DFT results

| compound | case | theory | remark | NQCC C_Q for ¹⁷O [MHz] |
|---|---|---|---|---|
| amorphous In-Ga oxide (In:Ga = 1:5) | O atom (bonded to 1 In and 2 Ga; 3.20 Å from the defect) at interstitial H (charge -1; as H on metal; nearest metals Ga at 1.6 Å, Ga at 2.3 Å, Ga at 2.4 Å, Ga at 2.8 Å and Ga at 3.0 Å) | HSE06 on r2SCAN geometries | such values missed their lab check; a learned potential made the glass; usually not the lowest form at this charge | 5.76 |